Calculated properties

amorphous Si2N2O substrate exposing 1.7 NH2, 3.4 OH and 3.4 NH sites per square nanometer, reaction Ru(tmm)(CO)3 → Ru(tmm)(CO)2* + CO (Ru(tmm)(CO)3 = tricarbonyl(trimethylenemethane)ruthenium) at a full inhibitor layer of (dimethylamino)trimethylsilane (bound by SiMe3(NMe2) + H* → SiC3H9* + C2H7N; 2.5 per nm²), less one molecule per cell,, A = 1.18 nm², P = 10 Pa
functional: transition-state theory on ωB97M-V//r2SCAN+rVV10
remark: not checked against measurements; its edge-sharing tetrahedra may be unusually reactive; one patch of a glass that a learned potential made; the slab has a lower form; with estimated vibrations
log10 of the net turnover frequency in s⁻¹ at 150 °C, neglecting competing reactions: -12.4
log10 of the net turnover frequency in s⁻¹ at 250 °C, neglecting competing reactions: -10.1
log10 of the net turnover frequency in s⁻¹ at 350 °C, neglecting competing reactions: -8.4

amorphous HfO2 with 6.7 OH per nm², reaction O-H* + SiMe3(OMe) → O-SiMe3* + MeOH (SiMe3(OMe) = methoxytrimethylsilane), 1.19 nm² cell, gas at 10 Pa
functional: transition-state theory on ωB97M-V//r2SCAN+rVV10
remark: r2SCAN+rVV10 missed its lab check on sticking probabilities; one patch of a glass that a learned potential made
log10 of the net turnover frequency in s⁻¹ at 150 °C, neglecting competing reactions: -1.6
log10 of the net turnover frequency in s⁻¹ at 250 °C, neglecting competing reactions: -1.0
log10 of the net turnover frequency in s⁻¹ at 350 °C, neglecting competing reactions: -1.3
log10 of the net turnover frequency in s⁻¹ at 450 °C, neglecting competing reactions: -1.5

a-Al2O3 with an OH site density of 7.2 sites/nm², reaction Ru(tmm)(CO)3 → Ru(tmm)(CO)2* + CO (Ru(tmm)(CO)3 = tricarbonyl(trimethylenemethane)ruthenium) at a full inhibitor layer of aniline (bound by aniline + OH* → C6H6N* + H2O; 4.5 per nm²), A = 1.11 nm², P = 10 Pa
functional: transition-state theory on ωB97M-V//r2SCAN+rVV10
remark: not checked against measurements; a surface atom is drawn up, over an unknown barrier; from a constrained structure, not a true saddle; one patch of a glass that a learned potential made; the final products' energy is unknown; the slab has a lower form; with estimated vibrations
log10 of the net turnover frequency in s⁻¹ at 150 °C, neglecting competing reactions: -71.3
log10 of the net turnover frequency in s⁻¹ at 250 °C, neglecting competing reactions: -57.8
log10 of the net turnover frequency in s⁻¹ at 350 °C, neglecting competing reactions: -48.5

clean tungsten (110) surface, reaction [C4H10O3P]H* + HfI4 → [C4H10O3P]HfI3* + HI at a full inhibitor layer of butylphosphonic acid (bound by BuPO3H2 → PC4H10O3* + ½ H2; 5.4 per nm²), A = 1.48 nm², P = 10 Pa
functional: transition-state theory on r2SCAN+rVV10
remark: not checked against measurements; from a constrained structure, not a true saddle; the final products' energy is unknown; with estimated vibrations
log10 of the net turnover frequency in s⁻¹ at 150 °C, neglecting competing reactions: -47.2
log10 of the net turnover frequency in s⁻¹ at 250 °C, neglecting competing reactions: -38.6
log10 of the net turnover frequency in s⁻¹ at 350 °C, neglecting competing reactions: -32.7

AlN(0001) surface terminated by NH2 on three quarters of the top Al and by NH3 on the remaining quarter, reaction N-H* + MoCp2H2 → N-MoH2(C5H5)* + CpH (MoCp2H2 = bis(cyclopentadienyl)dihydridomolybdenum), A = 1.00 nm², P = 10 Pa
functional: transition-state theory on r2SCAN+rVV10
remark: this method missed its lab check on sticking probabilities; other bonds change too; the polar slab has an unscreened field
log10 of the net turnover frequency in s⁻¹ at 150 °C, neglecting competing reactions: -31.2
log10 of the net turnover frequency in s⁻¹ at 250 °C, neglecting competing reactions: -25.3
log10 of the net turnover frequency in s⁻¹ at 350 °C, neglecting competing reactions: -21.3
log10 of the net turnover frequency in s⁻¹ at 450 °C, neglecting competing reactions: -18.4

clean ruthenium (0001) surface, reaction Ru(dmpd)2 → C14H21Ru* + H* (by C-H scission; Ru(dmpd)2 = bis(2,4-dimethylpentadienyl)ruthenium) at a full inhibitor layer of acetic acid (bound by AcOH → C2H3O2* + ½ H2; 7.6 per nm²), less one molecule per cell,, A = 1.57 nm², P = 10 Pa
functional: transition-state theory on rev-vdW-DF2//r2SCAN+rVV10
remark: not checked against measurements; a product has no bond to the surface, and might desorb; assumes that the H is carried off; with estimated vibrations
log10 of the net turnover frequency in s⁻¹ at 150 °C, neglecting competing reactions: -20.0
log10 of the net turnover frequency in s⁻¹ at 250 °C, neglecting competing reactions: -16.7
log10 of the net turnover frequency in s⁻¹ at 350 °C, neglecting competing reactions: -14.5

clean molybdenum (110) surface, reaction Mo(NMe2)4 → Mo(NMe2)3* + NMe2* (Mo(NMe2)4 = tetrakis(dimethylamido)molybdenum), A = 1.12 nm², P = 10 Pa
functional: transition-state theory on rev-vdW-DF2//r2SCAN+rVV10
remark: this method missed its lab check on sticking probabilities; a higher saddle may lie on the way; other bonds change too; the adsorbed molecule has a nearly broken bond
log10 of the net turnover frequency in s⁻¹ at 150 °C, neglecting competing reactions: 4.2
log10 of the net turnover frequency in s⁻¹ at 250 °C, neglecting competing reactions: 4.1
log10 of the net turnover frequency in s⁻¹ at 350 °C, neglecting competing reactions: 4.1
log10 of the net turnover frequency in s⁻¹ at 450 °C, neglecting competing reactions: 4.1

Si(110) at 1 ML H coverage (one H on every top-layer Si), reaction Si-H* + MoO2Cl2 → Si-MoO2Cl* + HCl, A = 1.25 nm², P = 10 Pa
functional: transition-state theory on r2SCAN+rVV10
remark: this method missed its lab check on sticking probabilities; a higher saddle may lie on the way; a spin crossing wasn't calculated; from a constrained structure, not a true saddle; the product isn't quite the equation's; with estimated vibrations
log10 of the net turnover frequency in s⁻¹ at 150 °C, neglecting competing reactions: -7.7
log10 of the net turnover frequency in s⁻¹ at 250 °C, neglecting competing reactions: -6.4
log10 of the net turnover frequency in s⁻¹ at 350 °C, neglecting competing reactions: -5.4
log10 of the net turnover frequency in s⁻¹ at 450 °C, neglecting competing reactions: -4.7